Simulation summary

## AlGa3P3Sb in R3m, neutral phosphorus antisite on the gallium site (next to 4 P), calculated in a cell of 32 atoms
hybrid DFT (HSE06) results
calculated ε(lowest unoccupied) − ε(highest occupied): 0.000 eV

## Al4Ir2Mn (0001) in R-3m, 13.4 Å thin film
DFT (PBEsol) results
work function φ: 4.20 eV

## CoNi5Zn6 (010) in Cmmm, 17.4 Å thin film
SOGGA results
remark: doubtful: it includes the strain energy of another functional's geometry
surface energy σ: 1.99 J/m^2

## BaIrRhSn2 in P4/nmm
r2SCAN+SOC results
D(E) averaged from about 0.4 eV below to about 0.4 eV above EF: 0.633 states/eV per atom

## As2Au4PdSn in Immm
PET-MAD-S 1.6 (machine-learned potential) results
remark: doubtful: the cell and its end members may not have kept one structure
energy of mixing ΔE_mix (reference states: Au5SnAs2 and Pd5SnAs2, both in space group Immm): -12.26 meV/atom

## ScGa3Al3N7 in R3m
HISS results
calculated largest energy gap near the Fermi level: 3.182 eV
calculated ε(lowest unoccupied) − ε(highest occupied): 3.182 eV

## I2Mg2Se in R-3m, atomically thin sheet, 2-layer-thick film
r2SCAN+rVV10 results
E_vac − E_CBM: 3.24 eV

## InNb in I4/mmm, lead substitutional on indium, sublattice concentration 1/12
DFT (PBEsol) results
D(E) averaged from about 0.4 eV below to about 0.4 eV above EF: 0.605 states/eV per atom

## C2HfP2Zr5 in Amm2
hybrid DFT (HSE06) results
calculated electronic band gap: 0.00 eV

## Au2CaIn2, (100)-oriented film, roughly 9 angstroms thick, using the ordered phase's crystallographic axes, outermost indium atoms replaced by tin
WC results
D(E) averaged from about 0.2 eV below to about 0.2 eV above EF: 0.582 states/eV per atom

## Sc2HfPd3Ge3 in Amm2, neutral Ge-on-Sc antisite, 36-atom cell
HISS results
D(E) averaged from about 0.4 eV below to about 0.4 eV above EF: 0.344 states/eV per atom

## GeO2Sn in P4/nmm
r2SCAN+rVV10 results
unit-cell parameter a: 3.678 Å
lattice constant c: 9.099 Å

## SZr2 (11-20) in P-3m1, 14.1 Å thin film
hybrid DFT (HSE06) results
D(E) averaged from about 0.2 eV below to about 0.2 eV above EF: 0.372 states/eV per atom

## MgMnGe, (100) film, about 8 Å thick, with Ga for the outermost Mg
DFT (r2SCAN) results
work function φ: 4.70 eV

## Ti6C2N in P42/mnm, (100) surface, 7.4 Å film
hybrid DFT (HSE06) results
D(E) averaged from about 0.2 eV below to about 0.2 eV above EF: 0.466 states/eV per atom

## Cs3RbPb4Br12 in Im-3m
hybrid DFT (HSE06) results
theoretical density: 4.464 g/cm³
nearest-neighbor distance averaged over all atoms: 3.224 Å
unit-cell parameter a: 11.91 Å
average distance between Cs and its 12 nearest neighbours: 4.217 Å
average distance between Rb and its 12 nearest neighbours: 4.196 Å

## CuGa2Pd3 in P4/mmm
hybrid DFT (HSE06) results
D(E) averaged from about 0.2 eV below to about 0.2 eV above EF: 0.285 states/eV per atom

## Hf3Zr3In in P63/m, Pb substituting for In, 1 in 4
MS1 results
D(E) averaged from about 0.4 eV below to about 0.4 eV above EF: 1.014 states/eV per atom

## BiK2Rb in P-6m2, strontium substitutional on potassium (next to 3 Bi and 6 K), sublattice concentration 1/12
MS1 results
remark: doubtful: the moment doesn't fit the electron count, so bands are partly filled on this k-mesh
calculated ε(lowest unoccupied) − ε(highest occupied): 0.000 eV

## Mo3Se2Te6Ti in P3m1, chlorine substitutional on tellurium (site 1 of 6), sublattice concentration 1/18
rVV10 results
substitutional energy: -0.21 eV

## Ga5InSb6 in R3, selenium substitutional on antimony (site 4 of 4), sublattice concentration 1/24
DFT-LDA results
calculated ε(lowest unoccupied) − ε(highest occupied): 0.000 eV

## CuNi4Ti in F-43m
DFT (r2SCAN) results
D(E) averaged from about 0.4 eV below to about 0.4 eV above EF: 0.688 states/eV per atom

## Mg5Sc4 in I4/mmm
WC+SOC results
D(E) averaged from about 0.4 eV below to about 0.4 eV above EF: 1.023 states/eV per atom

## In3Te in R-3m
DFT (PBEsol) results
ΔEf: -0.10 eV per atom